Within DFT (r2SCAN), N3Sc10Sn4 in I4/mmm, tetragonal is found to have a plasma frequency of 2.53 eV, a rms Fermi velocity of 2.74 ×10⁵ m/s, a resistivity times mean free path of 22.3 ×10⁻¹⁶ Ω m², a lowest plasma frequency of 1.52 eV, a highest plasma frequency of 2.91 eV and a resistivity times mean free path along best axis of 17.3 ×10⁻¹⁶ Ω m². B2Co5Hf in Immm, orthorhombic was studied in DFT (r2SCAN), where its plasma frequency equals 3.38 eV, its rms Fermi velocity equals 2.83 ×10⁵ m/s, its resistivity times mean free path equals 14.2 ×10⁻¹⁶ Ω m², its lowest plasma frequency equals 2.93 eV, its highest plasma frequency equals 3.60 eV and its resistivity times mean free path along best axis equals 12.2 ×10⁻¹⁶ Ω m². Ba3In4Ni4 in I-43m, cubic was studied in DFT (r2SCAN), where its plasma frequency equals 2.87 eV, its rms Fermi velocity equals 3.38 ×10⁵ m/s and its resistivity times mean free path equals 21.4 ×10⁻¹⁶ Ω m². Within DFT (r2SCAN), CaMg2In in F-43m is found to have a plasma frequency of 5.50 eV, a rms Fermi velocity of 9.97 ×10⁵ m/s and a resistivity times mean free path of 16.2 ×10⁻¹⁶ Ω m². AgBa8Ni2 in C2/m, monoclinic was studied in DFT (r2SCAN), where its plasma frequency equals 1.77 eV, its rms Fermi velocity equals 2.96 ×10⁵ m/s, its resistivity times mean free path equals 49.1 ×10⁻¹⁶ Ω m², its lowest plasma frequency equals 1.65 eV, its highest plasma frequency equals 1.89 eV and its resistivity times mean free path along best axis equals 45.1 ×10⁻¹⁶ Ω m². W3Ir2N in P4132 was studied in DFT (r2SCAN), where its plasma frequency equals 2.62 eV, its rms Fermi velocity equals 2.22 ×10⁵ m/s and its resistivity times mean free path equals 17.0 ×10⁻¹⁶ Ω m². La5N5Y in C2/m, monoclinic was studied in DFT (r2SCAN), where its plasma frequency equals 3.81 eV, its rms Fermi velocity equals 5.78 ×10⁵ m/s, its resistivity times mean free path equals 19.9 ×10⁻¹⁶ Ω m², its lowest plasma frequency equals 3.13 eV, its highest plasma frequency equals 4.80 eV and its resistivity times mean free path along best axis equals 12.4 ×10⁻¹⁶ Ω m². Within DFT (r2SCAN), Ba2YZn6 in P6/mmm, hexagonal is found to have a plasma frequency of 4.19 eV, a rms Fermi velocity of 4.50 ×10⁵ m/s, a resistivity times mean free path of 14.1 ×10⁻¹⁶ Ω m², a lowest plasma frequency of 3.91 eV, a highest plasma frequency of 4.70 eV and a resistivity times mean free path along best axis of 10.8 ×10⁻¹⁶ Ω m². Within DFT (r2SCAN), Ni4Zn9 in I-43m, cubic is found to have a plasma frequency of 4.59 eV, a rms Fermi velocity of 4.30 ×10⁵ m/s, a resistivity times mean free path of 11.0 ×10⁻¹⁶ Ω m² and a spin polarisation of current of 8 %. Within DFT (r2SCAN), CoPd2 in I4/mmm, tetragonal is found to have a plasma frequency of 6.50 eV, a rms Fermi velocity of 5.80 ×10⁵ m/s, a resistivity times mean free path of 8.07 ×10⁻¹⁶ Ω m², a lowest plasma frequency of 5.81 eV, a highest plasma frequency of 6.83 eV and a resistivity times mean free path along best axis of 6.93 ×10⁻¹⁶ Ω m². O6Sr2TaZn in C2/m, monoclinic was studied in DFT (r2SCAN), where its plasma frequency equals 2.13 eV, its rms Fermi velocity equals 2.58 ×10⁵ m/s, its resistivity times mean free path equals 32.3 ×10⁻¹⁶ Ω m², its lowest plasma frequency equals 2.05 eV, its highest plasma frequency equals 2.20 eV and its resistivity times mean free path along best axis equals 30.5 ×10⁻¹⁶ Ω m². AsCr in P63/mmc, hexagonal was studied in DFT (r2SCAN), where its plasma frequency equals 3.02 eV, its rms Fermi velocity equals 4.33 ×10⁵ m/s, its resistivity times mean free path equals 31.1 ×10⁻¹⁶ Ω m², its lowest plasma frequency equals 2.74 eV, its highest plasma frequency equals 3.52 eV and its resistivity times mean free path along best axis equals 22.4 ×10⁻¹⁶ Ω m². Within DFT (r2SCAN), NbWRh6 in P-6m2 is found to have a plasma frequency of 4.85 eV, a rms Fermi velocity of 4.49 ×10⁵ m/s, a resistivity times mean free path of 10.3 ×10⁻¹⁶ Ω m², a lowest plasma frequency of 4.73 eV, a highest plasma frequency of 5.08 eV and a resistivity times mean free path along best axis of 8.69 ×10⁻¹⁶ Ω m². Within DFT (r2SCAN), Rh2VSi in Cmcm is found to have a plasma frequency of 2.67 eV, a rms Fermi velocity of 2.26 ×10⁵ m/s, a resistivity times mean free path of 19.1 ×10⁻¹⁶ Ω m², a lowest plasma frequency of 1.75 eV, a highest plasma frequency of 3.85 eV and a resistivity times mean free path along best axis of 9.80 ×10⁻¹⁶ Ω m². Ni2PSi in Pmmn, orthorhombic was studied in DFT (r2SCAN), where its plasma frequency equals 5.81 eV, its rms Fermi velocity equals 5.08 ×10⁵ m/s, its resistivity times mean free path equals 8.87 ×10⁻¹⁶ Ω m², its lowest plasma frequency equals 5.23 eV, its highest plasma frequency equals 6.63 eV and its resistivity times mean free path along best axis equals 7.14 ×10⁻¹⁶ Ω m². Within DFT (r2SCAN), Al3CrV12 in Pmmm, orthorhombic is found to have a plasma frequency of 2.18 eV, a rms Fermi velocity of 1.83 ×10⁵ m/s, a resistivity times mean free path of 20.6 ×10⁻¹⁶ Ω m², a lowest plasma frequency of 1.96 eV, a highest plasma frequency of 2.32 eV and a resistivity times mean free path along best axis of 18.2 ×10⁻¹⁶ Ω m².